DFT results

According to rev-vdW-DF2, Nb_5/ML-MoS₂ (ML = monolayer) (lowest-energy structure found, unreacted with the surface) (remark: the same calculation in r2SCAN+rVV10 missed its lab check; rests on an intact structure that is metastable against reacting with the surface) has an average adatom–adatom binding energy per atom of the cluster, isolated-adatom reference (positive = attractive) of 2.17 eV, an E_(N−1) + E1 − EN (adsorbed clusters and isolated adatom) of 2.78 eV, an energy per metal atom referenced to the bulk phase of the metal of 2.23 eV and an energy to split into supported clusters of 3 and 2 atoms of 2.98 eV.